Simulation summary

1. Al3As2In3P4 (space group P3m1): r²SCAN me* 0.35 mₑ
2. AsLaO3 (space group R3m), keeping the LuAsO3 lattice: PBEsol0+SOC theoretical lowest direct bandgap 5.537 eV, elastic stiffness c11 167.4 GPa, elastic stiffness c12 278.3 GPa, elastic stiffness c13 122.1 GPa, elastic stiffness c33 12.25 GPa, elastic stiffness c44 -11.78 GPa
3. Ga3Al5PAs7 (space group Pm): HSE theoretical energy band gap 1.9 eV
4. PtS6SnV (space group Cm): r²SCAN+D3(BJ) density of states within about 0.2 eV of the Fermi energy 0.202 states/eV per atom, degree of spin polarisation around EF 69.21 %, largest local spin magnetic moment μ_spin 1.218 μB
5. BaCo3O6Sr2 (space group C2): r²SCAN+rVV10 ΔHf -2.0 eV/atom
6. In2NSr4 (space group I41/amd): BLYP (remark: doubtful: it includes the strain energy of another functional's geometry) ΔHf -0.7 eV/atom
7. O6RuSrTe (space group P312): LDA largest local spin magnetic moment μ_spin 1.408 μB
8. ordered InSb0.6As0.4 (space group C2): SG4 ΔHf -0.1 eV/atom